{"compound": "Sr3Mn2FeO9", "space_group": "P3m1", "system": "Vac_Sr^{0} defect (site 2 of 3), 45-atom cell", "method": "HSE", "average DOS within approximately ±0.4 eV of the Fermi level [states/eV per atom]": 0.100, "spin polarization P close to the Fermi level [%]": 52.39, "net spin magnetic moment per cell [μ_B]": 10, "maximum site-projected spin moment [μ_B]": 3.095}
{"compound": "ordered Ge0.75Si0.25", "space_group": "P3", "system": "Sb_Si defect (site 1 of 3), 5.56% Sb", "method": "r²SCAN", "cell length a [Å]": 6.886, "cell length c [Å]": 6.520, "⟨d⟩ from the doped site to its 4 NNs [Å]": 2.611, "change in cell volume per atom [%]": 1.257}